DFT results

According to harmonic transition-state theory on r²SCAN+rVV10//rev-vdW-DF2, the reaction CH3Cl* → CH3* + Cl* on Al/Sc-terminated Al3Sc(111) (remark: the same calculation in rev-vdW-DF2 missed its lab check on barriers) has a log10 of the forward rate coefficient in s⁻¹ at 200 °C of 9.0, a log10 of the forward rate coefficient in s⁻¹ at 300 °C of 9.9, a log10 of the forward rate coefficient in s⁻¹ at 400 °C of 10.5, a log₁₀(k_−1/s⁻¹), reverse step, per site with θ = 1 for each reacting adsorbate, T = 300 °C of -5.9 and a log10 of the probability of reaction per surface impingement from the gas at 300 °C of -0.3.

At the harmonic transition-state theory on rev-vdW-DF2 level, splitting of chemisorbed SiBrCl₂ into adsorbed SiCl₂ and a bromine adatom on Si-terminated NbSi₂(10-12) (remark: this method missed its lab check on barriers) shows a log10 of the forward rate coefficient in s⁻¹ at 200 °C of 11.0, a log10 of the forward rate coefficient in s⁻¹ at 300 °C of 11.3, a log10 of the forward rate coefficient in s⁻¹ at 400 °C of 11.5 and a log₁₀(k_−1/s⁻¹), reverse step, per site with θ = 1 for each reacting adsorbate, T = 300 °C of 7.6.

According to harmonic transition-state theory on rev-vdW-DF2, CH₂C(O)CHC(CH₂)O* → CH₂C(CH)O* + CH₂CO* on Ni(111) (remark: this method missed its lab check on barriers) has a log10 of the forward rate coefficient in s⁻¹ at 200 °C of 2.4, a log10 of the forward rate coefficient in s⁻¹ at 300 °C of 4.4, a log10 of the forward rate coefficient in s⁻¹ at 400 °C of 5.8 and a log₁₀(k_−1/s⁻¹), reverse step, per site with θ = 1 for each reacting adsorbate, T = 300 °C of 10.1.

At the harmonic transition-state theory on optB88-vdW//rev-vdW-DF2 level, the decomposition of surface-bound Al(N(CH₃)₃) to an adsorbed aluminum atom and adsorbed N(CH₃)₃ on the ruthenium (0001) surface (remark: the same calculation in rev-vdW-DF2 missed its lab check on barriers) shows a log10 of the forward rate coefficient in s⁻¹ at 200 °C of 2.4, a log10 of the forward rate coefficient in s⁻¹ at 300 °C of 4.3, a log10 of the forward rate coefficient in s⁻¹ at 400 °C of 5.7 and a log₁₀(k_−1/s⁻¹), reverse step, per site with θ = 1 for each reacting adsorbate, T = 300 °C of 7.2.

According to harmonic transition-state theory on RPBE//rev-vdW-DF2, SiClOC(CH₃)(CHC(CH₃)(O))* → acac* + SiCl* on Co/Si-terminated CoSi₂(110) (acac: acetylacetonate) has a log10 of the forward rate coefficient in s⁻¹ at 200 °C of 4.5, a log10 of the forward rate coefficient in s⁻¹ at 300 °C of 6.0, a log10 of the forward rate coefficient in s⁻¹ at 400 °C of 7.0 and a log₁₀(k_−1/s⁻¹), reverse step, per site with θ = 1 for each reacting adsorbate, T = 300 °C of 2.5.

According to harmonic transition-state theory on r²SCAN+rVV10//rev-vdW-DF2, Al(C₂H₅)(acac)* decomposition to Al(C₂H₅)* and acac* over Al/Ir-terminated IrAl(110) (acac: acetylacetonate) (remark: the same calculation in rev-vdW-DF2 missed its lab check on barriers; the saddle has no imaginary mode on a rigid slab; the surface itself rearranges; a much lower path may exist) has a log10 of the forward rate coefficient in s⁻¹ at 200 °C of -3.3, a log10 of the forward rate coefficient in s⁻¹ at 300 °C of -0.4, a log10 of the forward rate coefficient in s⁻¹ at 400 °C of 1.7 and a log₁₀(k_−1/s⁻¹), reverse step, per site with θ = 1 for each reacting adsorbate, T = 300 °C of 6.0.

According to harmonic transition-state theory on rev-vdW-DF2, the decomposition of adsorbed cyclo[C(CH₂CH₃)(SiCl₂)CHCHCHCH] to surface-bound ethylcyclopentadienyl and SiCl₂ on the silicon-terminated (011) face of IrSi (lattice constants b < a < c) (remark: this method missed its lab check on barriers) has a log10 of the forward rate coefficient in s⁻¹ at 200 °C of 2.7, a log10 of the forward rate coefficient in s⁻¹ at 300 °C of 4.5, a log10 of the forward rate coefficient in s⁻¹ at 400 °C of 5.9 and a log₁₀(k_−1/s⁻¹), reverse step, per site with θ = 1 for each reacting adsorbate, T = 300 °C of 4.4.

According to harmonic transition-state theory on optB88-vdW//rev-vdW-DF2, the reaction O2* → 2 O* on Mo/Si-terminated tetragonal MoSi2(110) (remark: the same calculation in rev-vdW-DF2 missed its lab check on barriers; it probably has a faster way to split; the saddle is mainly another motion than the bond's breaking) has a log10 of the forward rate coefficient in s⁻¹ at 200 °C of 11.7, a log10 of the forward rate coefficient in s⁻¹ at 300 °C of 11.9, a log10 of the forward rate coefficient in s⁻¹ at 400 °C of 12.0, a log₁₀(k_−1/s⁻¹), reverse step, per site with θ = 1 for each reacting adsorbate, T = 300 °C of -24.2 and a log10 of the probability of reaction per surface impingement from the gas at 300 °C of 0.0.